Within DFT-r2SCAN, cobalt replacing aluminum at a Σ5 (210)[001] symmetrical tilt boundary in CsCl-structured NiAl (5.45 solutes per nm² of boundary) is found to have a shortest Co-Ni distance of 2.50 Å, a shortest Co-Al distance of 2.65 Å, a shortest Co-Co distance of 2.86 Å, a Bader charge of the Co solute of -0.18 e, an expansion normal to the boundary, relative to the clean one of -0.14 Å and a magnetic moment of the Co solute of 1.77 μB.